DFT results

When the phosphorus-vacancy pair (P_Si–V_O) in alpha-quartz SiO₂ [P3₂21] (spin magnetic moments of 1 and 0 μB in charge states 0 and -1, respectively, metastable in charge state -1) is calculated with HSE06 + one-dimensional multiphonon theory (remark: such values missed their lab check badly, and real capture can be far faster), the direct multiphonon capture cross-section at 300 K (electron capture at charge 0) is 2.8e-15 cm², the direct multiphonon capture cross-section at 150 K (electron capture at charge 0) is 4.2e-15 cm², the direct multiphonon capture cross-section at 450 K (electron capture at charge 0) is 2.2e-15 cm², the direct multiphonon capture coefficient at 300 K (electron capture at charge 0) is 4.7e-08 cm³/s and the activation energy of the capture cross-section near 300 K (electron capture at charge 0) is -0.02 eV.
When the fourth transition state in the aqueous cleavage of the Si-N bond of Si(NH2)3-NHSiF3 (a cluster model of silicon nitride) by acid hydrolysis with H3O⁺ (3 further explicit waters, etchant at 1 mol/L, associative path; at this point: 3 H transfers) is calculated with B3LYP-D4/C-PCM, the Si-N distance (bond to the leaving group) is 1.823 Å and the magnitude of the imaginary frequency is 357 cm-1.
We ran B3LYP-D4/C-PCM on nucleophilic attack by F⁻(aq) on the SiON model cluster Si(NH₂)(OH)₂-OSiH₃ with rupture of the Si–O bond (microsolvated by 3 extra waters, 1 mol/L etchant, associative route) (remark: this method missed its lab check) and found that its Gibbs energy rise at 25 °C (between the two points that set ωB97M-V's barrier) is 73.1 kJ/mol.
When a neutral Kr atom interacting with a neutral Hf atom in vacuum (zero of energy at infinitely separated atoms, lowest electronic state obtained) is calculated with scalar-relativistic Hartree-Fock (remark: not checked against measurements), the interaction energy (0.8 Å apart) is 541.2 eV, the interaction energy (0.9 Å apart) is 340.7 eV and the interaction energy (1 Å apart) is 221.0 eV.
When a Zn atom (neighbours O at 1.85, 1.85 and 2.11 Å; H at 1.82 Å; nearest metal Zn at 2.92 Å; 1.82 Å from the defect) at interstitial H (charge 0; as H on metal; nearest metals Zn at 1.8 Å, Zn at 1.8 Å, Zn at 2.8 Å, Ga at 3.1 Å and Ga at 3.1 Å) in amorphous InGaZnO4 of low density (5.53 g/cm³) is calculated with HSE06 on r2SCAN geometries (remark: a learned potential made the glass; the structure isn't a minimum in HSE06; the isotropic part lacks core polarization; this form is never the stable one in HSE06), the isotropic ⁶⁷Zn hyperfine coupling is -30.7 MHz, the principal ⁶⁷Zn hyperfine value (smallest in size) is -13.9 MHz, the principal ⁶⁷Zn hyperfine value (middle in size) is -33.8 MHz and the principal ⁶⁷Zn hyperfine value (largest in size) is -44.5 MHz.
When a neutral He atom interacting with a neutral Ne atom in vacuum (zero of energy at infinitely separated atoms, lowest electronic state obtained) is calculated with scalar-relativistic Hartree-Fock (remark: the same calculation in r2SCAN missed its lab check on noble gases' repulsion below 80 eV), the interaction energy (1.2 Å apart) is 4.695 eV, the interaction energy (1.3 Å apart) is 3.070 eV, the interaction energy (1.4 Å apart) is 2.002 eV, the interaction energy (1.5 Å apart) is 1.301 eV, the interaction energy (1.6 Å apart) is 0.844 eV and the interaction energy (1.8 Å apart) is 0.352 eV.
When a free-standing (-111) film of 5 cation layers cut from monoclinic (P21/c) Hf0.5Zr0.5O2 (Hf and Zr in alternate planes, with 4 × (O replaced by 2 F) on each face per 44 Å² cell) is calculated with r2SCAN+rVV10 (remark: not checked against measurements; the k-mesh can miss a band edge), the electron affinity (from the bulk band edge, face with the higher vacuum level) is 5.65 eV and the electron affinity (from the bulk band edge, face with the lower vacuum level) is 5.60 eV.
We ran RPBE + transition-state theory with r2SCAN vibrations on W_Al-V_Al pair in Al₅W [P6₃22] (remark: the same calculation in r2SCAN missed its lab check on diffusion in compounds; a lower path may exist) and found that its log10 of the defect's own diffusion coefficient in cm²/s at 300 °C (in the basal plane) is -18.1.
We ran ωB97M-V/SMD//B3LYP-D4 on the breaking of the Si-O bond in a cluster model of SiO₂, Si(OH)₂F-OSiH₃, on reaction with HF in the aqueous phase (microsolvated by 3 extra waters, 1 mol/L etchant, associative route) (remark: this method missed its lab check) and found that its Gibbs energy of the reactant complex relative to the separated reactants (25 °C) is 17.5 kJ/mol, its Gibbs energy of the first transition state relative to the separated reactants (Si-F forms and 2 H transfers, 25 °C) is 40.9 kJ/mol, its Gibbs energy of the first intermediate relative to the separated reactants (adduct, 25 °C) is 26.8 kJ/mol, its Gibbs energy of the second intermediate relative to the separated reactants (adduct, 25 °C) is 33.8 kJ/mol, its Gibbs energy of the third transition state relative to the separated reactants (Si-O breaks, 25 °C) is 38.6 kJ/mol and its Gibbs energy of the product complex relative to the separated reactants (25 °C) is 14.5 kJ/mol.
When the reaction N-H* + GaMe3 → N-GaMe2* + CH4 (first ligand exchange) on AlN(10-10) terminated by Al–NH₂ and N–H groups (one per surface Al and N, respectively) (in-plane supercell area of 0.93 nm²) is calculated with RPBE//r2SCAN+rVV10 (remark: not checked against measurements), the adsorption energy before reaction (negative if bound) is 0.23 eV, the reaction energy (from the separated reactants to the separated products) is -0.24 eV, the reaction energy (from the separated reactants to the separated products, at the best site found) is -0.58 eV and the reaction energy (from the separated reactants to the adsorbed products, before desorption) is 0.04 eV.
We ran transition-state theory on r2SCAN+rVV10 on (cyclopentadienyl)trimethoxohafnium adsorbed on a full inhibitor layer of acetic acid (bound by AcOH + NH2* → C2H3O2* + NH3; 4.3 per nm²) on amorphous Si₃N₄ with 4.3 NH₂ and 4.3 NH per 100 Å² of surface (at a gas pressure of 10 Pa, in a 1.16 nm² simulation cell) (remark: not checked against measurements; one patch of a glass that a learned potential made; the slab has a lower form; with estimated vibrations) and found that its log10 of the equilibrium fractional coverage by the intact molecule, ignoring reactions (250 °C) is -12.4.
We ran LAK ΔSCF on r2SCAN geometries on an In atom (neighbours O at 2.21, 2.23, 2.26, 2.27 and 2.32 Å; H at 1.86 Å; nearest metal In at 3.32 Å; 1.86 Å from the defect) at an O vacancy holding one H (charge +1; as H on metal; the missing O was bonded to 3 In; nearest metals In at 2.3 Å, In at 2.7 Å, In at 2.8 Å, In at 2.8 Å and In at 3.6 Å) in amorphous In2O3 (remark: not checked against measurements; a learned potential made the glass; without the cell's charged background, about 0.2 eV higher per unit of positive charge) and found that its core-level In 3d binding-energy shift (relative to its element's mean in the defect-free film) is 0.12 eV.
When C₂H₅(ads) → CH₃(ads) + CH₂(ads) on Mo(110) is calculated with RPBE//rev-vdW-DF2, the activation barrier from the adsorbed reactant is 1.26 eV.
We ran RPBE//rev-vdW-DF2 on splitting of chemisorbed CH₃C(CH₃)NH into adsorbed CH₃C(CH₃)N and a hydrogen adatom on Al-terminated Al₃Ta(110) (remark: a structure isn't fully relaxed; the program warned about an electronic state) and found that its activation barrier from the adsorbed reactant is 1.22 eV and its energy of the transition state relative to the gas-phase reactant is 0.58 eV.
We ran r2SCAN-D4//PBE0-D3(BJ) on the gas-phase reaction MnCp(CO)2(N2) → MnCp(CO)(N2) + CO (remark: this method missed its lab check) and found that its bond dissociation enthalpy at 298 K is 212.4 kJ/mol.
We ran r2SCAN+rVV10 on a surface Ru atom (bonded to 9 Ru, and to N and Hf of the adsorbate; 0.2 Å above the adsorbate-free surface's top heavy atom; one of 2 alike) beside intact adsorbed Hf(NEtMe)4 on clean Ru(0001) (0.63 nm⁻² coverage) and found that its shortest bond length Ru-Ru is 2.64 Å, its longest bond length Ru-Ru is 2.88 Å, its bond length Ru-N (to the adsorbate) is 2.25 Å and its bond length Ru-Hf (to the adsorbate) is 2.83 Å.
We ran PW6B95-D3(BJ)//ωB97X-D3(BJ) on the gas-phase abstraction SiH4 + O → SiH3 + OH (remark: the same calculation in ωB97M-V missed its lab check on activation energies; a structure keeps a stray imaginary mode) and found that its activation enthalpy at 298 K (from separated reactants, triplet path) is -7.9 kJ/mol.
When the reaction O-H* + HfCp2Me2 → O-Hf(C5H5)Me2* + CpH (HfCp2Me2 = bis(cyclopentadienyl)dimethylhafnium) at a full inhibitor layer of bis(dimethylamino)dimethylsilane (bound by SiMe2(NMe2)2 + H* → SiC4H12N* + C2H7N; 1.7 per nm²), less one molecule per cell, on amorphous HfO₂ with 6.7 OH per 100 Å² of surface (A = 1.19 nm² per cell) is calculated with HSE06-D3(BJ)//r2SCAN+rVV10 (remark: not checked against measurements; includes a rearrangement of the surface; one patch of a glass that a learned potential made), the reaction energy (from the separated reactants to the adsorbed products) is -1.18 eV.
When a Ga atom (neighbours O at 1.82, 1.83 and 1.85 Å; H at 1.61 Å; nearest metal Ga at 3.18 Å; 1.61 Å from the defect) at an O vacancy holding one H (charge 0; as H on metal; the missing O was bonded to 3 Ga; nearest metals Ga at 1.8 Å, In at 2.0 Å, Ga at 2.7 Å, Ga at 3.3 Å and Ga at 3.4 Å) in a-In-Ga-O (cation ratio In:Ga = 1:1) is calculated with r²SCAN (remark: not checked against measurements; a learned potential made the glass; this method's Ga and In couplings were 30 to 70% too small in two measured radicals; the isotropic part lacks core polarization; this form is never the stable one in HSE06), the isotropic ⁶⁹Ga hyperfine coupling is 36.0 MHz, the principal ⁶⁹Ga hyperfine value (smallest in size) is 32.7 MHz, the principal ⁶⁹Ga hyperfine value (middle in size) is 33.2 MHz and the principal ⁶⁹Ga hyperfine value (largest in size) is 42.1 MHz.
We ran PBE0-D3(BJ)//ωB97X-D3(BJ) on the gas-phase dissociation Ru(CNMe) → Ru + CNMe (CNMe: methyl isocyanide) (remark: not checked against measurements; an atom's spin-orbit lowering may be too small) and found that its bond dissociation energy at 0 K is 1.93 eV.
We ran r2SCAN+rVV10 on a freestanding ZrO₂ membrane with (101) faces and 6 cation layers, derived from the polar oIII polymorph (Pca2_1) (P_s along c, 1×2 surface mesh, O²⁻ added to and removed from the positive and negative faces respectively, 1 each per 74 Å² cell) (remark: not checked against measurements) and found that its spacing between cation layers 1 and 2 (counted from the polarization's positive face) is 1.463 Å, its spacing between cation layers 2 and 3 (counted from the polarization's positive face) is 1.964 Å, its spacing between cation layers 3 and 4 (counted from the polarization's positive face) is 1.790 Å, its spacing between cation layers 4 and 5 (counted from the polarization's positive face) is 1.889 Å and its spacing between cation layers 5 and 6 (counted from the polarization's positive face) is 1.683 Å.
We ran optB88-vdW//rev-vdW-DF2 on the reaction Ti(N(CH3)2)2(Cp)* → Ti(N(CH3)2)(Cp)* + N(CH3)2* on N/Ti-terminated TiN(100) (remark: the same calculation in rev-vdW-DF2 missed its lab check) and found that its activation barrier from the adsorbed reactant is 1.28 eV.
When the gas-phase reaction CH3CH(CH3)OH → CH3C(CH3)OH + H is calculated with a collision-limit estimate on PBE0-D3(BJ) with Lindemann falloff (remark: not checked against measurements), the log10 of an upper bound on the rate constant in s⁻¹ (300 °C, in 100 Pa of N2) is -16.5.
When a short-circuited Pt(001)/BaTiO₃(001)/Pt(001) capacitor with a tetragonal P4mm film (17 cation planes thick, ending in BaO, at -1% biaxial strain, fcc Pt strained to fit the film, abrupt single-domain model, at the interface that the polarization points toward) is calculated with r2SCAN+rVV10 (remark: not checked against measurements), the distance from the film's outermost cations to the electrode's first plane is 3.13 Å, the buckling of the electrode's first plane is 0.02 Å, the Bader charge of the nearer half of the electrode is -1.97 e/nm², the mean Bader charge of the film's outermost O is -1.23 e and the greatest height of the film's O beyond its outermost cations is -0.23 Å.
When the etch step (*AsF)(*F)GaF2 → the surface without it + GaF3(g) (GaF3 leaving; once the site has reacted with 3 F2) on pristine GaAs(110) surface (surface area of 1.35 nm² per cell) is calculated with RPBE//r2SCAN+rVV10 (remark: not checked against measurements; the products lie above the transition state; the saddle covers only part of the step), the activation barrier is 0.36 eV and the overall barrier (largest rise from any state to a later one, desorption included) is 0.57 eV.
When Cl occupying the oxygen site in amorphous 2:2:1 In-Ga-Zn oxide (at an O site originally bonded to In at 2.12 Å, Zn at 2.13 Å, In at 2.19 Å, In at 2.25 Å, Fermi level at the conduction band minimum, against ½Cl2 and ½O2) is calculated with DD-PBE0 (remark: a learned potential made the glass; not checked against measurements; one site in one model; includes a lasting rearrangement of the glass), the formation energy (charge -1) is 3.07 eV.
When one Ca atom on free-standing monolayer 1H-TaS2 with one S vacancy in the upper face is calculated with RPBE on rev-vdW-DF2 geometries (remark: not checked against measurements), the barrier to pass through the sheet from where it lands (from above) is 4.15 eV and the barrier to pass through the sheet from where it lands (from below) is 4.14 eV.
We ran ωB97M-V//ωB97X-D3(BJ) on the gas-phase dissociative ionization e⁻ + ZnEt(NMe2) → Zn(NMe2)⁺ + C2H5 + 2 e⁻ (remark: not checked against measurements) and found that its thermochemical threshold energy at 0 K is 10.26 eV.
We ran PBEsol on HSE06 geometries on the boron-chromium pair (B_Si–Crᵢ) in c-Si (charge +1, spin 2, about Cs symmetry, nucleus: Si with 4 Si at 2.36 to 2.42 Å and 1 Cr at 2.82 Å, 2.82 Å from the atom with the most spin, mean of 2 alike) and found that its net spin on the atom (in its Voronoi cell) is 0.062 electrons.
When Mo₃S₃Br [R-3] (r²SCAN geometry) is calculated with r2SCAN + Boltzmann transport with a constant relaxation time (remark: this method missed its lab check on Hall coefficients for a constant mean free path; a component's sign depends on the scattering that is assumed), the ordinary weak-field Hall coefficient at 295 K (negative if electron-like) (field along a) is 4.47 ×10⁻¹⁰ m³/C, the ordinary weak-field Hall coefficient at 295 K (negative if electron-like) (field along c) is 2.51 ×10⁻¹⁰ m³/C and the ordinary weak-field Hall coefficient at 295 K (negative if electron-like) (averaged over directions) is 3.82 ×10⁻¹⁰ m³/C.
When an O atom (bonded to 1 Ga and 3 Zn; 3.47 Å from the defect) at interstitial H (charge -1; as a hydroxyl; nearest metals Ga at 2.3 Å, Ga at 2.5 Å, Ga at 2.6 Å, Zn at 3.1 Å and Zn at 3.1 Å) in amorphous Ga-Zn oxide (Ga:Zn = 1:2) is calculated with HSE06 on r2SCAN geometries (remark: such values missed their lab check; a learned potential made the glass; metals trap two of the electrons, and in HSE06 such forms are almost never as stable as charge +1), the quadrupole coupling C_Q of ¹⁷O is 1.47 MHz.
We ran r²SCAN on an O atom (bonded to 4 Zn; 3.80 Å from the defect) at interstitial H (charge +1; as a hydroxyl; nearest metals Zn at 2.4 Å, Zn at 2.5 Å, Zn at 2.6 Å, In at 2.8 Å and In at 3.6 Å) in In-Ga-Zn oxide (amorphous, 4:2:3 metal atomic ratio) (remark: such values missed their lab check; a learned potential made the glass; includes a lasting rearrangement of the glass) and found that its quadrupole coupling C_Q of ¹⁷O is 2.05 MHz and its field-gradient asymmetry η is 0.79.